First-principles data

| compound | system | theory | remark | result |
|---|---|---|---|---|
| amorphous Al2O3 with 7.2 OH per nm² | reaction O-H* + MoCl5 → O-MoCl4* + HCl at a full inhibitor layer of pyrrole (bound by pyrrole + OH* → C4H4N* + H2O; 2.7 per nm²), less one molecule per cell,, 1.11 nm² cell | rev-vdW-DF2//r2SCAN+rVV10 | not checked against measurements; an unconfirmed saddle; one patch of a glass that a learned potential made; the slab has a lower form | apparent barrier (transition state vs. separated reactants) -0.58 eV; transition-state energy relative to the adsorbed state 0.90 eV; transition-state destabilization by the inhibitor (positive if raised), inhibited minus uninhibited surface at their respective best sites 0.44 eV |
| clean (0001) surface of ruthenium | reaction Ru(EtCp)2 → C14H17Ru* + H* (by C-H scission; Ru(EtCp)2 = bis(ethylcyclopentadienyl)ruthenium) at a full inhibitor layer of N,N-dimethylaniline (bound by PhNMe2 → C8H10N* + ½ H2; 1.9 per nm²), less one molecule per cell,, 1.57 nm² cell | rev-vdW-DF2//r2SCAN+rVV10 | not checked against measurements; from a constrained structure, not a true saddle | apparent barrier (transition state vs. separated reactants) -0.86 eV; transition-state destabilization by the inhibitor (positive if raised), inhibited minus uninhibited surface at their respective best sites 0.97 eV |
| amorphous HfO2 with 6.7 OH per nm², carrying the product of Ru(dmbd)(CO)3 → Ru(dmbd)(CO)2* + CO | reaction Ru(dmbd)(CO)2* + H2 → Ru(dmbd)(CO)2(H2) (which leaves the surface), 1.19 nm² cell | HSE06-D3(BJ)//r2SCAN+rVV10 | not checked against measurements; a lower path may exist; one patch of a glass that a learned potential made; the precursor's own reaction is doubtful; the reference surface relaxed to a lower form; the saddle may be that of another motion | apparent barrier (transition state vs. separated reactants) 0.49 eV |
| clean (110) surface of tungsten | reaction AlMe2(OiPr) → AlC4H10O* + CH3* (AlMe2(OiPr) = isopropoxodimethylaluminium) at a full inhibitor layer of bis(dimethylamino)dimethylsilane (bound by SiMe2(NMe2)2 → SiC4H12N* + C2H6N*; 1.3 per nm²), less one molecule per cell,, 1.48 nm² cell | r2SCAN+rVV10 | not checked against measurements | apparent barrier (transition state vs. separated reactants) -2.67 eV; transition-state energy relative to the adsorbed state 0.07 eV; transition-state destabilization by the inhibitor (positive if raised), inhibited minus uninhibited surface at their respective best sites 0.32 eV; ΔE, separated reactants → adsorbed products -3.05 eV |